{"compound": "monoclinic ZrO₂(1̄11) hydroxylated to 4.5 bridged OH groups/nm²", "system": "surface Zr atom (bonded to 7 O, and to O of the adsorbate; 1.7 Å below the adsorbate-free surface's top heavy atom) beside intact adsorbed Si(nPr)(OMe)3, 0.75 nm⁻² coverage", "method": "r2SCAN ΔSCF on r2SCAN+rVV10 geometries", "remark": "its lab check passed, but had no case like this; a bond of the surface opens; less sure for a transition metal in a compound", "core-level Zr 3d5/2 binding-energy shift (relative to the substrate's own line) [eV]": 0.32, "initial-state part of the Zr 3d5/2 shift (relative to the substrate's own line) [eV]": 0.29, "final-state (screening) part of the Zr 3d5/2 shift (relative to the substrate's own line) [eV]": 0.03}